Within PBEsol+SOC, RbH2SeI [Pmma] is found to have a reciprocal of the direction-averaged inverse hole effective mass of 1.117 m0.